Calculated properties

Crystal & Space group & experiment & Method & Result \\
\hline
SrRu$_{2}$O$_{6}$ & R32 & - & r2SCAN & mass density 5.73 g/cm3; cohesive energy E$_{c}$ 5.01 eV/atom \\
K2Te5 & Cmcm & - & r2SCAN+rVV10 & mass density 4.63 g/cm3; decomposition energy ΔE$_{d}$ (compound minus competing phases) -4 meV per atom; cohesive energy E$_{c}$ 2.67 eV/atom \\
Ti2I3Cl3 & P-62m, no. 189 & - & r2SCAN+U & mass density 3.33 g/cm3; decomposition energy ΔE$_{d}$ (compound minus competing phases) 27 meV per atom \\
K2Ca3Ge8 & P1 & - & r2SCAN & mass density 3.42 g/cm3; cohesive energy E$_{c}$ 3.32 eV/atom \\
LuSc$_{2}$Ni$_{4}$Sb$_{3}$ & P3m1 & - & PBE & mass density 7.87 g/cm3; decomposition energy ΔE$_{d}$ (compound minus competing phases) 85 meV per atom; cohesive energy E$_{c}$ 4.66 eV/atom; total DOS at the Fermi energy 0.23 per eV per atom \\
Sn2ClF7 & P4mm & - & r2SCAN+rVV10 & mass density 4.29 g/cm3; decomposition energy ΔE$_{d}$ (compound minus competing phases) 19 meV per atom; cohesive energy E$_{c}$ 3.92 eV/atom \\
B2 ZrCo & Pm-3m & density 7.7 g/cm³ & r2SCAN & mass density 7.54 g/cm3; decomposition energy ΔE$_{d}$ (compound minus competing phases) -128 meV per atom; cohesive energy E$_{c}$ 5.53 eV/atom; total DOS at the Fermi energy 0.52 per eV per atom \\
Ta$_{5}$NiAl$_{2}$ & I4/mcm & - & r2SCAN & mass density 12.93 g/cm3; decomposition energy ΔE$_{d}$ (compound minus competing phases) 76 meV per atom; cohesive energy E$_{c}$ 6.69 eV/atom; total DOS at the Fermi energy 0.66 per eV per atom \\